First-principles data

Calculations on the reaction SnBr2* + 2 F* → Sn vacancy + SnF2Br2(g) at a top Sn atom (originally bonded to 6 F) on (001)-oriented SnF4 surface (1.65 nm² cell) with ωB97M-V//r²SCAN+rVV10 (remark: not checked against measurements; a state may be metastable) yield an energy cost of releasing the etch product from the surface into the gas phase of 3.00 eV.
Calculations on the reaction Zr(tfac)2* + 2 F* → Zr vacancy + ZrF2(tfac)2(g) (tfac = trifluoroacetylacetonate) at a top Zr atom (originally bonded to 6 F; already out on the surface, 6.4 Å from its lattice site) on fluorinated monoclinic ZrO2(-111), with 18.0 F per nm² (in a rebuilt form of the surface, 1.33 nm² cell) with RPBE//r²SCAN+rVV10 (remark: not checked against measurements; crowded by its periodic images; the surface has many rebuilt forms, and lower ones may exist; the surface is metastable, as it has a lower form) yield an energy cost of releasing the etch product from the surface into the gas phase of 0.32 eV.
With r²SCAN+rVV10, we obtain for the reaction Ni(py)2* + 2 F* → Ni vacancy + NiF2(py)2(g) (py = pyridine) at a top Ni atom (originally bonded to 5 F) on NiF2(110) (1.20 nm² cell) (remark: not checked against measurements; a state may be metastable; a structure isn't fully relaxed; another spin state is close in energy) an energy cost of releasing the etch product from the surface into the gas phase of 5.14 eV.
Calculations on the reaction AlCl3(NMe3)* + 3 H* (on O) → Al vacancy holding 3 H + AlCl3(NMe3)(g) at a top Al atom (originally bonded to 3 O) on bare (0001) surface of α-Al2O3 (1.37 nm² cell) with ωB97M-V//r²SCAN+rVV10 (remark: not checked against measurements; a state may be metastable) yield an energy cost of releasing the etch product from the surface into the gas phase of 2.40 eV.
Calculations on the reaction Sc(NH3)2* + 3 F* → Sc vacancy + ScF3(NH3)2(g) at a top Sc atom (originally bonded to 6 F) on ScF3(100) (6-fold coordinated site) (1.62 nm² cell) with r²SCAN+rVV10 (remark: not checked against measurements; a state may be metastable; includes a rearrangement of the surface; the vacancy's form may be peculiar to r2SCAN+rVV10) yield an energy cost of releasing the etch product from the surface into the gas phase of 3.98 eV.
Calculations on the reaction Zr(CH3COO)3* + F* → Zr vacancy + ZrF(CH3COO)3(g) at a top Zr atom (originally bonded to 6 F) on beta-ZrF4 (100) (1.54 nm² cell) with rev-vdW-DF2//r²SCAN+rVV10 (remark: not checked against measurements) yield an energy cost of releasing the etch product from the surface into the gas phase of 3.93 eV.
Calculations on the reaction NiCl2(py)* → NiCl2(py)(g) (py = pyridine) at the added Ni atom (originally bonded to 3 Ni) on Ni(111) with a single adatom (1.30 nm² cell) with RPBE//r²SCAN+rVV10 (remark: not checked against measurements; a state may be metastable) yield an energy cost of releasing the etch product from the surface into the gas phase of 0.80 eV.
With RPBE//r²SCAN+rVV10, we obtain for the reaction Cd(Me2amd)* + F* → Cd vacancy + CdF(Me2amd)(g) (Me2amd = N,N'-dimethylacetamidinate) at a top Cd atom (originally bonded to 7 F) on CdF2(111) (1.50 nm² cell) (remark: not checked against measurements; a state may be metastable) an energy cost of releasing the etch product from the surface into the gas phase of 1.38 eV.
With RPBE//r²SCAN+rVV10, we obtain for the reaction Co(N2H4)2* + 2 Cl* → CoCl2(N2H4)2(g) at the added Co atom (originally bonded to 4 Cl) on CoCl2(10-14) with a single CoCl2 unit added (1.49 nm² cell) (remark: not checked against measurements; another spin state is close in energy; its electronic state is in doubt) an energy cost of releasing the etch product from the surface into the gas phase of 0.35 eV.
With HSE06-D3(BJ)//r²SCAN+rVV10, we obtain for the reaction YBr2* + F* → Y vacancy + YFBr2(g) at a top Y atom (originally bonded to 8 F) on (010)-oriented YF3 surface (1.66 nm² cell) (remark: not checked against measurements) an energy cost of releasing the etch product from the surface into the gas phase of 5.95 eV.
With r²SCAN+rVV10, we obtain for the reaction Ti(Me2amd)2* + 2 F* → Ti vacancy + TiF2(Me2amd)2(g) (Me2amd = N,N'-dimethylacetamidinate) at a top Ti atom (originally bonded to 4 O and 2 F) on anatase TiO2(101) fluorinated to 10.3 F per nm² (1.16 nm² cell) (remark: not checked against measurements; a state may be metastable) an energy cost of releasing the etch product from the surface into the gas phase of 3.75 eV.
With r²SCAN+rVV10, we obtain for the reaction Mn(SCH3)* + Cl* → Mn vacancy + MnCl(SCH3)(g) at a top Mn atom (originally bonded to 5 Cl) on (10-14)-oriented MnCl2 surface (1.58 nm² cell) (remark: not checked against measurements) an energy cost of releasing the etch product from the surface into the gas phase of 3.17 eV.